Calculated properties

| crystal | space group | theory | result |
|---|---|---|---|
| AlAgFBr$_{3}$ | P1 | PBEsol | electron band mass 0.41 m₀ |
| Ga$_{2}$CuTe$_{4}$ | P$\bar{4}$2m | rMGGAC | reflectivity at 589 nm 17.67 %; refractive index at 589 nm 2.413; imaginary refractive index (589 nm) 0.275; refractive index at 193 nm 1.879; imaginary refractive index (193 nm) 2.154 |